Formula & Space group & System & Functional & Remark & Result \\
\hline
beta-Ga2O3 & C2/m & Be on Ga's site next to a vacancy of O, charge -1, on the O site with 3 Ga at 1.84 to 1.94 Å and the Ga site with 6 O at 1.94 to 2.07 Å & r2SCAN meta-GGA & such values missed their lab check, which had only other elements & initial-state Ga 2p core-level binding-energy shift relative to the perfect crystal, averaged over 2 atoms 2.5 Å from the defect center -0.37 eV; ΔE_B(Ga 2p) w.r.t. perfect bulk (initial-state approx., 1 atom, 3.5 Å from defect center) -0.47 eV; ΔE_B(Ga 2p) w.r.t. perfect bulk (initial-state approx., 1 atom, 3.6 Å from defect center) -0.47 eV; ΔE_B(Ga 2p) w.r.t. perfect bulk (initial-state approx., 1 atom, 4.0 Å from defect center) -0.17 eV \\
wurtzite gallium(III) nitride & P6_3mc & Cd_{Ga}–Ga_{i}, q = 0 & r2SCAN meta-GGA & such values missed their lab check, which had only other elements & ΔE_B(Ga 2p) w.r.t. perfect bulk (initial-state approx., 1 atom, 1.4 Å from defect center) 0.62 eV; initial-state Ga 2p core-level binding-energy shift relative to the perfect crystal, averaged over 2 atoms 2.7 Å from the defect center 0.44 eV; initial-state Ga 2p core-level binding-energy shift relative to the perfect crystal, averaged over 2 atoms 2.8 Å from the defect center 0.21 eV; ΔE_B(Ga 2p) w.r.t. perfect bulk (initial-state approx., 1 atom, 3.5 Å from defect center) 0.21 eV; ΔE_B(Ga 2p) w.r.t. perfect bulk (initial-state approx., 1 atom, 4.3 Å from defect center) -0.09 eV \\